| Crystal | System | Theory | Spin population summed over all C atoms [electrons] | Spin population summed over all Si atoms [electrons] | Spin population summed over all Ta atoms [electrons] |
|---|---|---|---|---|---|
| 4H-silicon carbide | Ta_Si, 4H polytype, charge -1, spin 1, on the quasi-cubic site of Si, about C3v symmetry | r2SCAN on HSE06 geometries | 0.47 | 0.52 | 1.01 |